{"compound": "PtRh₃Y₄", "space_group": "P4/mmm", "system": "(110) in-plane biaxial strain of +3%", "method": "optB88-vdW", "DOS within ~0.2 eV of E_F [states/eV per atom]": 0.522}
{"compound": "Al₂LaLi₃", "space_group": "P6/mmm", "system": "uniaxial ε_[11-20] = +1%, ε_⊥ = 0", "method": "DFT (PBEsol)", "remark": "doubtful: the cells may differ in a second way, such as a distortion that only some of them made, so their differences needn't come from the stated change", "DOS within ~0.2 eV of E_F [states/eV per atom]": 0.730}
{"compound": "ZrWGe", "space_group": "I4/mmm", "method": "DFT (r2SCAN)", "DOS within ~0.2 eV of E_F [states/eV per atom]": 0.426}
{"compound": "ZnSe (zinc selenide)", "space_group": "P6₃/mmc", "observed": "ZnSe (F-43m): shear modulus 29 GPa (polycrystal, 298 K), Young's modulus 67 GPa (polycrystal, standard CVD)", "method": "optB88-vdW", "DOS within ~0.2 eV of E_F [states/eV per atom]": 0.143, "G_VRH [GPa]": 16.61, "polycrystalline Young's modulus (Hill) [GPa]": 46.38, "C11 [GPa]": 107.5, "C12 [GPa]": 67.13, "C13 [GPa]": 47.65}
{"compound": "Tl2AsGeH", "space_group": "P21/m", "method": "SCAN", "DOS within ~0.2 eV of E_F [states/eV per atom]": 0.189}
{"compound": "WRu4NiAl2", "space_group": "R-3m", "method": "hybrid DFT (HSE06)", "DOS within ~0.2 eV of E_F [states/eV per atom]": 0.446}
{"compound": "PSbSe", "space_group": "P4/nmm", "method": "DFT (r2SCAN)", "remark": "doubtful", "DOS within ~0.2 eV of E_F [states/eV per atom]": 0.418}
{"compound": "As₂CSc₄", "space_group": "I4/mmm", "method": "r2SCAN+SOC", "DOS within ~0.2 eV of E_F [states/eV per atom]": 0.813}
{"compound": "Co₄FeMn₃", "space_group": "Im-3m", "method": "DFT (PBEsol)", "DOS within ~0.2 eV of E_F [states/eV per atom]": 0.771, "electron spin polarization in an energy window around E_F [%]": 75.04, "G_VRH [GPa]": 114.2, "polycrystalline Young's modulus (Hill) [GPa]": 292.6, "highest spin magnetic moment among all atomic sites [μ_B]": 2.845, "Poisson's ratio (Voigt–Reuss–Hill average)": 0.281}
{"compound": "CoLiN", "space_group": "Pmn2₁", "method": "DFT (r2SCAN)", "DOS within ~0.2 eV of E_F [states/eV per atom]": 0.459}
{"compound": "SnGe2S4Te2", "space_group": "Cm", "system": "on the lattice of Ti2SnS4Te2", "method": "r2SCAN+rVV10", "DOS within ~0.2 eV of E_F [states/eV per atom]": 0.214}
{"compound": "MoCl3", "space_group": "Pm-3m", "method": "WC", "DOS within ~0.2 eV of E_F [states/eV per atom]": 1.228, "Fermi velocity averaged over the Fermi surface [10⁵ m/s]": 3.823}